formula & space group & case & functional & remark & result \\
\hline
CdZn₅SSe₅ & Cm & sheared by +1.2% between the [001] and [010] axes & r²SCAN & - & lowest optical phonon at the zone centre (negative if imaginary) 39.49 cm⁻¹ \\
SrBeSbH & P3m1 & in the CaBeSbH lattice & TASK & - & theoretical band gap 2.15 eV \\
MgTiIrGa & F-43m & - & DD-r2SCANH & - & theoretical band gap 1.49 eV \\
YMn2Si2 & Fmmm & - & GGA-PBEsol & doubtful: it relaxed to a cell whose proportions differ from the given one's by over 8% & volume 15.1 Å³ per atom \\
BeTe & P4₂/mnm & - & PET-MAD-S 1.6 (machine-learned potential) & - & energy of formation -0.40 eV per atom \\
ZrPd & P4/nmm & - & r2SCAN+SOC & - & volume 18.7 Å³ per atom \\
MgGeN₂ & I-42d & - & SevenNet-0 (machine-learned potential) & - & shear modulus (Hill average) 72.28 GPa; Young's modulus (Hill average) 186.5 GPa; elastic constant C11 217.2 GPa; elastic constant C12 105.5 GPa; elastic constant C13 126.0 GPa; elastic constant C33 182.3 GPa \\
Sr₂ZnCd₃Ga₂Si₂ & C2 & - & SG4 & - & energy of formation -0.33 eV per atom \\